Within r2SCAN, LaPtAl in P-6m2 is found to have an E$_{form}$ of -1.0 eV per atom.
Within r2SCAN, lanthanum gadolinium oxide in P3m1 is found to have an E$_{form}$ of -3.7 eV per atom.
Sc8C3N2H4Cl2 in P2/m (no spin) was studied in r2SCAN+rVV10, where its E$_{form}$ equals -1.3 eV per atom.
Ta5PtB3 in Cmcm was studied in PBE, where its E$_{form}$ equals -0.7 eV per atom.
Within PBE, double perovskite La$_{2}$NiOsO$_{6}$ is found to have an E$_{form}$ of -2.1 eV per atom.
Co$_{3}$Zn in Pm-3m was studied in r2SCAN, where its E$_{form}$ equals 0.1 eV per atom.
RbSrSb in P4/nmm was studied in r2SCAN, where its E$_{form}$ equals -1.0 eV per atom.
Within r2SCAN+U, LaNd3Fe4O12 in Pm is found to have an E$_{form}$ of -2.8 eV per atom.
NaCuVF$_{6}$ in Pc was studied in r2SCAN, where its E$_{form}$ equals -2.8 eV per atom.
Within r2SCAN, LaPtAu in F-43m is found to have an E$_{form}$ of -0.6 eV per atom.
Experimentally, B2O3 (hexagonal, P3121) has a formation enthalpy of -1273.5 kJ/mol, or -2.6398 eV/atom (298 K). boron oxide in P3$_{2}$ was studied in r2SCAN, where its E$_{form}$ equals -2.5 eV per atom.
Within r2SCAN, Na$_{2}$ZnTiO$_{4}$ in Pc is found to have an E$_{form}$ of -2.4 eV per atom.
Be$_{3}$(SO$_{4}$)$_{2}$Cl$_{2}$ in I-4 was studied in HSE06, where its E$_{form}$ equals -1.8 eV per atom.
Rb7Au5O2 in Immm was studied in PBE, where its E$_{form}$ equals -0.6 eV per atom.
sodium manganese dioxide in P4/mmm was studied in r2SCAN+U, where its E$_{form}$ equals -1.8 eV per atom.
Within r2SCAN+U, Mn4F15 in P1 is found to have an E$_{form}$ of -2.5 eV per atom.
MoO$_{2}$(SeO$_{3}$) in P2$_{1}$/c was studied in r2SCAN+U, where its E$_{form}$ equals -1.4 eV per atom.
Within r2SCAN+rVV10, CsPbScO$_{4}$ in P2$_{1}$/m is found to have an E$_{form}$ of -2.2 eV per atom.
Within r2SCAN, PbOs2O6 in P-31m is found to have an E$_{form}$ of -1.2 eV per atom.
MnAs$_{2}$ in I4/mcm was studied in r2SCAN, where its E$_{form}$ equals 0.0 eV per atom.
Sr$_{2}$P$_{2}$PoS$_{5}$ in P-1 was studied in r2SCAN, where its E$_{form}$ equals -1.2 eV per atom.
ReBrCl$_{3}$ in Immm was studied in r2SCAN+rVV10, where its E$_{form}$ equals -0.8 eV per atom.
K$_{2}$CoO$_{3}$ in P-1 was studied in r2SCAN+U, where its E$_{form}$ equals -1.4 eV per atom.
Within r2SCAN, SrFe$_{2}$S$_{4}$ in I422 is found to have an E$_{form}$ of -1.1 eV per atom.
Mg$_{2}$(OH)$_{4}$·7H$_{2}$O in P2 was studied in r2SCAN+rVV10, where its E$_{form}$ equals -1.3 eV per atom.
perovskite sodium antimonate in Pnma was studied in PBEsol, where its E$_{form}$ equals -1.6 eV per atom.
Hf$_{4}$RuOs$_{3}$ in I4/mmm was studied in r2SCAN, where its E$_{form}$ equals -0.8 eV per atom.
NaVMoCl6 in P312 was studied in r2SCAN+U+rVV10, where its E$_{form}$ equals -1.5 eV per atom.
Na$_{2}$PtHg in Fm-3m was studied in r2SCAN, where its E$_{form}$ equals -0.1 eV per atom.
Within r2SCAN, BeV2O6 in P43212 is found to have an E$_{form}$ of -2.6 eV per atom.
TlCuPSe3 in P21/c was studied in r2SCAN, where its E$_{form}$ equals -0.3 eV per atom.
Within r2SCANh, CuAl2PN4 in P-42m is found to have an E$_{form}$ of -0.9 eV per atom.